First-principles data

Formula, Symmetry, Case, Method, Remark, Result
Au2Pd3Ca, #166, -, AM05, -, D(E) averaged from about 0.4 eV below to about 0.4 eV above EF 0.530 states/eV per atom
PtRh3, #221, "substitutional gold on the rhodium site (AuRh), 1 in 24", PBEsol, -, D(E) averaged from about 0.4 eV below to about 0.4 eV above EF 1.499 states/eV per atom
Ni3RuLa2Si4, #115, "substitutional palladium on the ruthenium site (PdRu), 1 in 4", HSE06, -, D(E) averaged from about 0.4 eV below to about 0.4 eV above EF 0.379 states/eV per atom
RhSrPF, #129, "substitutional antimony on the phosphorus site (SbP), 1 in 8", HSE06, -, D(E) averaged from about 0.4 eV below to about 0.4 eV above EF 0.329 states/eV per atom
CsCl-type ruthenium monosilicide, -, "substitutional lead on the ruthenium site (PbRu), 25% Pb", HSE06, -, D(E) averaged from about 0.4 eV below to about 0.4 eV above EF 0.228 states/eV per atom
AlCoTi, #194, -, HISS, "doubtful: the average over energy may be far from the value at the Fermi level itself, and can even change the other way", D(E) averaged from about 0.4 eV below to about 0.4 eV above EF 0.170 states/eV per atom
Nb2Se3, -, "substitutional antimony on the niobium site (SbNb) (site 1 of 2) in a sheet, 1 in 14", r2SCAN, "doubtful: the average over energy may be far from the value at the Fermi level itself, and can even change the other way", D(E) averaged from about 0.4 eV below to about 0.4 eV above EF 0.393 states/eV per atom
ZrCd3, Pm-3m, "neutral Cd-on-Zr antisite, 32-atom cell", PBEsol, -, D(E) averaged from about 0.4 eV below to about 0.4 eV above EF 0.693 states/eV per atom
Ni7Cr, #123, "substitutional molybdenum on the chromium site (MoCr), 1 in 4", GAM, doubtful, D(E) averaged from about 0.4 eV below to about 0.4 eV above EF 1.404 states/eV per atom; spin polarisation of the electronic states near the Fermi level -62.94 %; net spin magnetic moment per cell 2.418 Bohr magnetons; largest on-site spin moment 2.421 Bohr magnetons
Zn3Mg4, #191, "substitutional indium on the magnesium site (InMg) (14-fold site), 1 in 24", r2SCAN, -, D(E) averaged from about 0.4 eV below to about 0.4 eV above EF 0.294 states/eV per atom
Sn2Mg, #189, -, HSE03, -, D(E) averaged from about 0.4 eV below to about 0.4 eV above EF 0.473 states/eV per atom
La4SbTe7, P-4m2, -, WC, doubtful, D(E) averaged from about 0.4 eV below to about 0.4 eV above EF 0.214 states/eV per atom
copper germanium selenide, #8, "substitutional phosphorus on the germanium site (PGe), 1 in 5", HSE06, -, D(E) averaged from about 0.4 eV below to about 0.4 eV above EF 0.148 states/eV per atom
Ni3N, P6322, -, r2SCAN, -, D(E) averaged from about 0.4 eV below to about 0.4 eV above EF 0.657 states/eV per atom
Ti3Ni3Ge2Si, P-62m, "neutral Si-on-Ni antisite, 27-atom cell", PBEsol, -, D(E) averaged from about 0.4 eV below to about 0.4 eV above EF 0.708 states/eV per atom
AlCuPt2, #123, "substitutional lithium on the aluminum site (LiAl), 25% Li", HSE06, -, D(E) averaged from about 0.4 eV below to about 0.4 eV above EF 0.235 states/eV per atom